PBEsol predicts that trigonal SnGe3Si8 [No. 156] has a B_0 of 80 GPa. PBEsol predicts that tetragonal Ta4WV [No. 123] has a softest optical mode frequency at q = 0 (negative if unstable) of 50.45 cm-1. SevenNet-0 (machine-learned potential) predicts that trigonal CsGeSbI6 [No. 149] has an elastic tensor component C44 of 3.35 GPa, a polycrystalline Poisson's ratio ν (Hill average) of 0.315, a speed of sound (longitudinal, polycrystalline) of 1.696 km s⁻¹, a transverse wave speed c_T in a polycrystalline solid of 0.881 km s⁻¹ and a θ_D from the mean sound velocity of 78.34 K. r2SCAN predicts that cubic Cs3LiBr4 [No. 221] has an effective mass of electrons of 0.47 mₑ. HSE06 predicts that Sn3Pb2Si3 [Amm2] (at 3 GPa) has a computed bandgap of 0.0 eV. vdW-DF-cx gives α-nitrogen [No. 205] (at 1 GPa) (remark: doubtful: the result may have an error that comes from the set-up or the analysis) a softest optical mode frequency at q = 0 (negative if unstable) of 69.63 cm-1. rVV10 gives tetragonal Zr2SiAsTe2 [No. 115] (+2.25% biaxial strain in the (001) plane, other dimensions held) (remark: without LO-TO splitting) a highest phonon wavenumber at q = 0 (without LO–TO splitting) of 311 cm-1. MACE-MPA-0 (machine-learned potential) gives orthorhombic LaPdCu4 [No. 65] (remark: without LO-TO splitting) a highest phonon wavenumber at q = 0 (without LO–TO splitting) of 231 cm-1.